Computed values

crystal  symmetry  case  theory  remark  result
bixbyite Y2O3  -  silicon–vacancy pair moving on the yttrium sublattice, 2- charge state  hybrid DFT (HSE06)  this method missed its lab check  migration energy for three-dimensional diffusion 2.88 eV
Al6 Cd4 Mo1 O16  I-43m, No. 217  point defect In_{Cd}  r2SCAN with HSE06 band edges  -  (0/+1) CTL above the VBM 3.92 eV; (0/+1) CTL below the CBM 0.82 eV; (-1/0) CTL above the VBM 4.38 eV; (-1/0) CTL below the CBM 0.37 eV
BiSbS3  Pnma  -  r2SCAN+rVV10  -  minimum Sb–S interatomic distance 2.47 angstrom; minimum Bi–S interatomic distance 2.65 angstrom
Al2 O9 Se3  P63/m, No. 176  (10-10) surface, O-terminated, with Se and 2 O beneath  DFT (r2SCAN)  -  shift of the outer O atoms toward the vacuum, relative to the slab midplane -0.41 angstrom